Simulation summary

SrMnIrP2 (I-4m2, no. 119)
functional: PBEsol+DMFT
largest screened d-shell local moment in the paramagnetic phase: 0.576 μB
maximum instantaneous local moment of a d shell: 2.004 μB
mass enhancement m*/m: 1.454

PdPtF6 (R-3), +1% uniaxial strain along [0001], other dimensions held
functional: PBEsol+DMFT
largest screened d-shell local moment in the paramagnetic phase: 1.766 μB
maximum instantaneous local moment of a d shell: 1.834 μB

Ta2WMoP4 (Amm2)
functional: PBEsol+DMFT
largest screened d-shell local moment in the paramagnetic phase: 0.109 μB
maximum instantaneous local moment of a d shell: 1.728 μB
mass enhancement m*/m: 1.038

TiAu4Ag (C2/m, no. 12), on the lattice of HfAu4Ag
functional: PBEsol+DMFT
largest screened d-shell local moment in the paramagnetic phase: 0.384 μB
maximum instantaneous local moment of a d shell: 1.674 μB
mass enhancement m*/m: 1.226